An O atom (bonded to 1 In, 1 Ga and 1 Zn at 1.82 to 2.21 Å) in melt-quenched amorphous InGaZnO4 (quench rate 270 K/ps) (quenched, defect-free, sample ID 6) was studied in DFT (r2SCAN) (remark: such values missed their lab check; a learned potential made the glass), where its ¹⁷O NMR quadrupolar coupling parameter C_Q equals 5.50 MHz and its η (EFG) equals 0.17.